DFT results

Calculations on cleavage on the (103) plane of moly disilicide in I4/mmm, No. 139 (C11b structure, cut between atomic planes 2.00 Å apart, with Mo and Si outermost on both sides) with PBEsol on rescaled r2SCAN geometries (remark: not checked against measurements; may be of another magnetic state) yield a Griffith work of fracture after relaxation in a 1×1 in-plane cell (both fracture surfaces together) of 5.11 J m⁻², an unrelaxed cleavage energy (total for both faces) of 5.33 J m⁻² and a maximum traction under rigid separation (estimated at the r2SCAN peak-traction opening) of 44.2 GPa.

With DFT (LDA), we obtain for a 3-layer stack of GaS in AbbA BccB AbbA stacking (sites lettered from the bottom, anions in capitals) (remark: not checked against measurements) an interlayer distance between the facing atomic planes of layers 1 and 2 from the bottom of 3.016 Å and an interlayer distance between the facing atomic planes of layers 2 and 3 from the bottom of 3.016 Å.

With hybrid DFT (HSE06), we obtain for a missing Al atom in corundum (aluminum(III) oxide) (in its lowest form at each charge) (remark: not checked against measurements) a shift of the defect formation energy on -1.5% hydrostatic volume change, q = -3, Fermi level pinned at the valence band maximum of 148 meV, a shift of the defect formation energy on +1.5% hydrostatic volume change, q = -3, Fermi level pinned at the valence band maximum of -162 meV, a change in defect formation energy at -2% biaxial strain in the (001) plane for charge state -3, with the Fermi level at the VBM of -59 meV, a change in defect formation energy at +2% biaxial strain in the (001) plane for charge state -3, with the Fermi level at the VBM of -706 meV, a formation enthalpy change of the defect in charge state -3 with uniaxial loading along [100] to -1% strain, preferred orientation, Fermi energy at the valence-band edge of -7 meV and a formation enthalpy change of the defect in charge state -3 with uniaxial loading along [100] to +1% strain, preferred orientation, Fermi energy at the valence-band edge of -122 meV.

Calculations on the Zn interstitial in zinc-blende Si$_{0.5}$Ge$_{0.5}$ in F$\bar{4}$3m, No. 216 (an ordered alloy, charge 0) with DFT (r2SCAN) (remark: such values missed their lab check; one k-point can split like atoms by about 0.3 eV; the frozen core may make Si's shifts 10 to 20% too large) yield a mean initial-state Si 2p binding energy shift of 4 atoms at 2.5 Å from the defect centre, relative to the pristine crystal of 0.17 eV and a mean initial-state Si 2p binding energy shift of 5 atoms at 4.6 Å from the defect centre, relative to the pristine crystal of 0.03 eV.